GGA-PBEsol predicts that BaSrAl2Nb2O10 (space group C2) has a volume of 13.6 Å³/atom.
HSE gives BaSrPtO3(100) surface (space group C2/m, monoclinic) (19.4 Å thick) an ionization energy of 2.92 eV.
MACE-MPA-0 (machine-learned potential) predicts that TiTa (space group P4/nmm) (remark: doubtful: it relaxed to a cell whose proportions differ from the given one's by over 8%) has a volume of 17.6 Å³/atom.
PET-OMAD-S (machine-learned potential) gives NbW2Pt2Si6 (space group Cm) a bulk modulus of 197 GPa.
PBEsol+DMFT predicts that Mo substituting for Au in purple plague (AuAl2) (space group Fm-3m) (6.25% Mo) has a largest lasting moment of a d shell in the paramagnet of 0.524 μB and a largest instantaneous moment of a d shell of 1.767 μB.
GGA-PBEsol predicts that the (10-10) surface of TiPo (space group P63/mmc) (6.5 Å film) has a density of states within about 0.2 eV of the Fermi level of 1.012 states/eV per atom.
M06-SX predicts that a hydrogen-for-nitrogen substitution (HN) in ε-tantalum mononitride (space group P-62m, hexagonal) (1-in-18 replacement) has a density of states within about 0.4 eV of the Fermi level of 0.097 states/eV per atom.
HSE gives Zr2TaGe2(100) surface (space group P4/mbm, tetragonal) (6.9 Å thick) a calculated band gap of 0.00 eV.
PET-OMat-S (machine-learned potential) gives FePt4Ni3 (space group I4/mmm, tetragonal) a volume of 13.4 Å³/atom.
GGA-PBEsol gives a bismuth-for-molybdenum substitution (BiMo) in pyrochlore Y2Mo2O7 (1-in-8 replacement) a density of states within about 0.4 eV of the Fermi level of 0.290 states/eV per atom, a spin polarisation near the Fermi level of 59.73 %, a net spin moment of the cell of 13 μB and a largest spin moment on one atom of 1.399 μB.
GGA-PBEsol gives iridium trifluoride(10-10) surface (space group R-3c, rhombohedral) (4.3 Å thick) a surface energy of 0.79 J/m2.
PBE0 gives a neutral zinc-site vacancy (VZn) in CoZnSnO4 (space group Imma, orthorhombic) (28-atom host supercell) a calculated widest gap near the Fermi level of 1.223 eV, a calculated gap between filled and empty levels of 0.000 eV, a net spin moment of the cell of 12 μB and a largest spin moment on one atom of 2.941 μB.
HSE gives Ag substituting for Pd (15-fold site) in V3Pd4 (space group Cmmm) (1 in 16) a density of states within about 0.4 eV of the Fermi level of 0.687 states/eV per atom.
rVV10 predicts that the (101) surface of NbIr (space group P4/mmm) (6.9 Å film) (remark: doubtful: the cells may differ in a second way, such as a distortion that only some of them made, so their differences needn't come from the stated change) has a density of states within about 0.2 eV of the Fermi level of 1.063 states/eV per atom.
optPBE-vdW gives SrAgZn2In(100) surface (space group Imm2, orthorhombic) (6.5 Å thick) a work function of 3.59 eV.
GGA-PBEsol gives V3Mo2Ru (space group P4/mmm, tetragonal) an elastic constant C33 of 441.7 GPa, an elastic constant C44 of 62.92 GPa, a Poisson's ratio (Hill average) of 0.340, a longitudinal speed of sound in a polycrystal of 6.467 km/s, a transverse speed of sound in a polycrystal of 3.183 km/s and an elastic Debye temperature of 444.4 K.